Computed values

Ba₃Zr₂PbO₉ (P-3m1), substitutional Ta on the Zr site, 1 in 6 by PBEsol (remark: doubtful) -> net spin moment of the cell 0.395 μB, largest spin moment on one atom 0.027 μB
CsLaPbF₆ (P3), neutral H at an interstitial site, 27-atom cell by r²SCAN -> largest shift of a host atom 0.653 Å
AgOF (0 1 0) surface (C2/m), 9.6 Å film by HSE06 (remark: doubtful: it includes the strain energy of another functional's geometry) -> surface energy 0.03 J/m2
1T'-WTe₂ (P2₁/m) by r²SCAN+D3(BJ) -> density of states within about 0.4 eV of the Fermi level 0.223 states/eV per atom
Ba3GeO (Pnma), (001) surface, 7.4 Å film by HSE06 -> electron affinity 1.48 eV
BeCdHg₂Te₄ (I-4) by r²SCAN -> volume 31.7 Å³/atom
Ti6CuTe2, (10-10) film, about 12 Å thick (on the ordered crystal's own axes), with V for the outermost Ti by r²SCAN -> density of states within about 0.2 eV of the Fermi level 0.596 states/eV per atom, spin polarisation near the Fermi level -6.38 %, largest spin moment on one atom 2.220 μB
PdP₂S₆ (C2) by r²SCAN+D3(BJ) -> volume 20.7 Å³/atom
MgGa₂SnN₄ (I-42m), substitutional Ge on the Sn site, 1 in 4 by TM (remark: doubtful: it includes the strain energy of another functional's geometry) -> substitution energy -0.86 eV
AuGa (P63/mmc), (11-20) surface, 9.6 Å film by r²SCAN -> mean distance to the nearest neighbour 2.615 Å, distance between the film's outermost nuclei 7.591 Å, shortest distance between two atoms 2.583 Å
RbK₂P (1 1 0) surface (Fm-3m), 16.8 Å film by HSE06 -> calculated band gap 0.80 eV
Hf₅MnFe₄ (P4/mmm) by PBEsol -> elastic Debye temperature 345.6 K
In₄Sn₅ (C2/m) by PET-MAD-S 1.6 (machine-learned potential) (remark: doubtful: it relaxed to a cell whose proportions differ from the given one's by over 8%) -> formation energy 0.12 eV/atom
Y₂Sc₃InN₆ (Pmmm), substitutional Si on the In site, 1 in 4 by PBEsol -> substitution energy -0.90 eV
BeCu₂I₄ (I-42m), substitutional Zn on the Cu site, 1 in 10 by r²SCAN -> net spin moment of the cell 1 μB, largest spin moment on one atom 0.411 μB
Ti₂WCo (P4/mmm), neutral vacant Ti site, 32-atom cell by r²SCAN -> density of states within about 0.4 eV of the Fermi level 0.778 states/eV per atom, spin polarisation near the Fermi level 10.90 %, largest spin moment on one atom 1.229 μB